formula & space group & case & method & result \\
\hline
diamond cubic Si & Fd-3m & C on Si's site next to Zn on Si's site, charge 0, spin 1, about C3v symmetry, nucleus: Si with 3 Si at 2.35 Å and 1 Zn at 2.55 Å, with the most spin, mean of 3 alike & DD-PBE0 on HSE06 geometries & Voronoi spin population of the atom 0.232 electrons \\
monoclinic HfO2 & - & N substitutional on O, charge +2, spin 1/2, on the O site with 3 Hf at a mean 2.08 Å, about C1 symmetry, nucleus: Hf with 7 O at 2.05 to 2.27 Å, 3.1 Å from the atom with the most spin & PBEsol on HSE06 geometries & Voronoi spin population of the atom 0.007 electrons \\
4H-SiC & P63mc & Si monovacancy, 4H polytype, charge -1, spin 3/2, on the hexagonal site of Si, about C3v symmetry, nucleus: Si with 4 C at 1.84 to 1.90 Å, 1.84 Å from the atom with the most spin, mean of 3 alike & PBEsol on HSE06 geometries & Voronoi spin population of the atom 0.013 electrons \\
low quartz (SiO2) & - & Cu-C pair (Cu_i–C_Si), charge +2, spin 1/2, about C1 symmetry, nucleus: Si with 4 O at 1.59 to 1.68 Å and 1 Cu at 2.61 Å, 2.61 Å from the atom with the most spin & HSE06 hybrid DFT & Voronoi spin population of the atom 0.000 electrons; atomic s spin population ρs (PAW sphere) -0.001 electrons; p-orbital spin population in the atom's PAW sphere -0.001 electrons \\